Calculated properties

| Crystal | Symmetry | System | Method | Result |
|---|---|---|---|---|
| rhombohedral Ba3ZnSe4 | R-3c | -0.8% [0001] uniaxial strain | GGA-PBEsol | median energy of the optical transitions 5.211 eV; energy relative to the unstrained cell 0.465 meV/atom; uniaxial stress, positive in tension -0.506 GPa |
| scheelite-type LuVO4 | I41/a | +3% [110] uniaxial strain | MS1 | median energy of the optical transitions 6.752 eV |
| orthorhombic GaNbF8 | Amm2 | lattice parameters set to InNbF8 values | r2SCAN+D3(BJ) | median energy of the optical transitions 10.02 eV |
| Na2CdBr4 | Cmmm | -0.75% uniaxial strain along [001] | HSE06+BSE | median energy of the optical transitions 7.295 eV |